DFT results

| compound | symmetry | case | functional | result |
|---|---|---|---|---|
| ZrSiO4 (zirconium(IV) silicate) | I4_1/amd, tetragonal | pair made of a zirconium monovacancy and the hydrogen interstitial (V_Zr–H_i), charge state -1, C1 symmetry | PBEsol at r²SCAN's lattice | bond length H-O (at the defect) 0.995 Å; distance H···O (to the nearest acceptor that the defect's H faces) 2.022 Å; bond length O-O (at the defect) 1.475 Å |
| monoclinic HfO2 | P21/c | La on Hf's site next to interstitial H, charge +1, C1 symmetry | DFT-r2SCAN | bond length H-O (at the defect) 0.977 Å; distance H···O (to the nearest acceptor that the defect's H faces) 1.835 Å; net spin moment 1 μB |